Calculated properties

| Formula | Space group | Functional | Calculated energy band gap [eV] |
|---|---|---|---|
| orthorhombic ordered LaTa<sub>0.5</sub>Nb<sub>1.5</sub>Au<sub>2</sub> | C222, No. 21 | GGA-PBEsol | 0.0 |